Simulation summary

Q: What does DFT-PBEsol give for the (11-20) surface of MgReN2 (P63/mmc) (4.3 Å film)?
A: The work function is 4.2 eV.